Calculations on a vanadium-on-lanthanum antisite defect in t-lanthanum vanadate with r²SCAN with HSE06 band edges yield a transition level above valence band (+1/0) of 2.70 eV, a transition level below conduction band (+1/0) of 1.88 eV, a transition level above valence band (0/-1) of 3.39 eV and a transition level below conduction band (0/-1) of 1.19 eV. With DD-RSH-CAM, we obtain for a silicon-on-zinc antisite defect in chalcopyrite ZnSiSb2 (remark: further charges may be stable) a transition level above valence band (+2/0) of 0.59 eV and a transition level below conduction band (+2/0) of 0.50 eV. With r²SCAN+SOC, we obtain for hole carriers in In4Sb2S9 [P-3c1, trigonal] (remark: The undoped crystal's own electrons and holes change the coefficient by 10 μV/K or more up to 10¹⁸ per cm³ at 900 K, and the second set's often at heavier doping and lower temperature too. Those values hang on the gap, and on giving electrons and holes the same relaxation time. r2SCAN usually makes a gap too narrow. HSE06 gives these bands a gap of 1.43 eV) a highest power factor over relaxation time (300 K) of 21 ×10¹⁰ W/(m K² s), a highest power factor over relaxation time (600 K) of 26 ×10¹⁰ W/(m K² s) and a highest power factor over relaxation time (900 K) of 26 ×10¹⁰ W/(m K² s). With HSE06+SOC, we obtain for hole carriers in KCuO [I4/mmm, tetragonal] a Seebeck coefficient at 600 K (doping 1e+18 per cm³) of 792 μV/K, a Seebeck coefficient at 600 K (doping 1e+19 per cm³) of 593 μV/K, a Seebeck coefficient at 600 K (doping 1e+20 per cm³) of 397 μV/K and a Seebeck coefficient at 600 K (doping 1e+21 per cm³) of 212 μV/K. With DFT-r2SCAN, we obtain for Ir2PtZn8 [Cmmm, orthorhombic] a field gradient Vzz (Ir) of -6.88 ×10²¹ V/m², a field gradient's asymmetry (Ir) of 0.92, a quadrupole coupling size (Ir) of 136 MHz, a highest NQR line (Ir) of 76.9 MHz, a field gradient Vzz (Pt) of -15.0 ×10²¹ V/m² and a field gradient's asymmetry (Pt) of 0.36. With r²SCAN+SOC, we obtain for Mg2Ga2S5 [P-3m1, trigonal] a undoped carriers of each sign (900 K) of 9.5e+14 per cm³. Calculations on the 197Au Mössbauer parameters of Ag2AuSb [P4/mmm, tetragonal] with DFT-r2SCAN yield a quadrupole splitting (Au) of -0.14 mm/s, a field gradient Vzz (Au) of -1.28 ×10²¹ V/m² and a field gradient's asymmetry (Au) of 0.00. Calculations on InxGa1−xN (x = 0.125)/GaN on GaN(10−10) with HSE06+SOC (remark: this method failed a lab check: barrier for holes) yield a hole barrier from the first layer into the second of 0.130 eV. Calculations on La on Ba's site in Ba2GaNbO6 [Fm-3m] with r²SCAN with HSE06 band edges (remark: further charges may be stable) yield a transition level below conduction band (+1/0) of 0.63 eV. With r²SCAN+SOC, we obtain for CaPdIrO6 [P-31c, trigonal] a magnetic anisotropy constant of 23.9 MJ/m³ and a magnetic anisotropy energy of 17 meV per magnetic atom. Calculations on a tungsten-for-antimony substitution in SbO(AsO4) [P212121, orthorhombic] (at the chemical potential limit most favorable to the defect) with r²SCAN with HSE06 band edges (remark: further charges may be stable) yield a formation energy with Fermi level at valence band top (charge +1) of -2.58 eV and a formation energy with Fermi level at valence band top (charge 0) of 0.48 eV. Calculations on a nickel-for-indium substitution in amorphous O0.5714In0.1429Ga0.1429Zn0.1429 (avg. over sites) with DFT-HSE06 (remark: this method failed its lab check; a learned potential made the glass; only 2 of 6 sites gave a value) yield an effective correlation energy U (charge 0) of 0.89 eV. With DFT-r2SCAN, we obtain for Y2CoAu [Amm2] a mean spins by Hirshfeld partitioning (Co) of 1.31 μB. With DFT-r2SCAN, we obtain for the 193Ir Mössbauer parameters of LaNiIrAl5 [Imm2, orthorhombic] a quadrupole splitting (Ir) of 0.46 mm/s, a field gradient Vzz (Ir) of 2.99 ×10²¹ V/m² and a field gradient's asymmetry (Ir) of 0.20. Calculations on ScAuSi [P63mc, hexagonal] with DFT-r2SCAN yield a field gradient Vzz (Au) of 8.04 ×10²¹ V/m², a field gradient's asymmetry (Au) of 0.00, a quadrupole coupling size (Au) of 106 MHz and a highest NQR line (Au) of 53.2 MHz. With DFT-r2SCAN, we obtain for the 197Au Mössbauer parameters of Y3Ag2Au [P-3m1, trigonal] a quadrupole splitting (Au) of 0.25 mm/s, a field gradient Vzz (Au) of 2.34 ×10²¹ V/m² and a field gradient's asymmetry (Au) of 0.00. Calculations on interstitial N in CuAu-ordered GaAlN2 [P-4m2] with r²SCAN with HSE06 band edges (remark: further charges may be stable) yield an emission width at 300 K (hole capture at charge 0) of 0.77 eV. With r²SCAN+rVV10 with HSE06 band edges, we obtain for I4mm BaSrTi2O6(110) [perovskite (100)] on R-3 BiI3(01-12) (remark: this method missed its lab check) a conduction offset (film less substrate) of -0.25 eV. With DFT-r2SCAN, we obtain for Ca6V2N6H [R-3, rhombohedral] a magnetic moment of 0.0 μB/atom. Calculations on a barium-on-zirconium antisite defect in BaZrN2 [P4/nmm, tetragonal] (at the chemical potential limit most favorable to the defect) with r²SCAN with HSE06 band edges yield a formation energy with Fermi level in mid gap of 2.43 eV. Calculations on V4Rh5Pt4 [I4/m, tetragonal] with r²SCAN+SOC yield an orbital moments (spins along a, Pt) of 0.015 μB. Calculations on a chlorine-for-oxygen substitution in strontium zinc oxide [Pnma, orthorhombic] (4c site at fractional coordinates (0.26, 0.25, 0.46), growth optimized for forming this defect) with r²SCAN with HSE06 band edges yield a formation energy with Fermi level at valence band top (charge +1) of -1.25 eV. With r²SCAN with HSE06 band edges, we obtain for Co on Al's site in Al2Ge2O7 [C2/c] (in the growth that favours it most) (remark: further charges may be stable) a formation energy with Fermi level in mid gap of 0.72 eV. Calculations on Cs4Fe2O5 [C2/c, monoclinic] with DFT-r2SCAN yield a mean field temperature of 741 K and a Curie Weiss temperature of -761 K. With DFT-r2SCAN, we obtain for the 197Au Mössbauer parameters of Cu2AuSiS4 [I-42m, tetragonal] a quadrupole splitting (Au) of 1.08 mm/s, a field gradient Vzz (Au) of 10.2 ×10²¹ V/m² and a field gradient's asymmetry (Au) of 0.00. Calculations on K2Au2PaTe4 [C2/m, monoclinic] with r²SCAN+rVV10 yield a field gradient Vzz (Au) of 41.9 ×10²¹ V/m² and a field gradient's asymmetry (Au) of 0.28. With DFT-r2SCAN, we obtain for the 193Ir Mössbauer spectrum of CaMg2Ir [Pnma] a quadrupole splitting (Ir) of 1.64 mm/s, a field gradient Vzz (Ir) of 10.4 ×10²¹ V/m² and a field gradient's asymmetry (Ir) of 0.33. With DFT-r2SCAN, we obtain for Co3CuAl4 [P4/mmm, tetragonal] a Curie Weiss temperature of -22 K. With r²SCAN+rVV10, we obtain for RbAu3Se2 [P-3m1, trigonal] a field gradient Vzz (Au) of -37.7 ×10²¹ V/m² and a field gradient's asymmetry (Au) of 0.13. Calculations on RbMnBi [P4/nmm, tetragonal] with r²SCAN+SOC yield an orbital moments (spins along a, Mn) of 0.056 μB. Calculations on a vacancy of Ge next to a vacancy of Ge in diamond-cubic Ge [Fd-3m] with DFT-HSE06 (remark: shallow levels aren't counted) yield a highest stable charge of 0 e. With DFT-r2SCAN, we obtain for amorphous Ge60Bi34Si6 oxide (remark: a learned potential made the glass) a static dielectric constant of 13.409.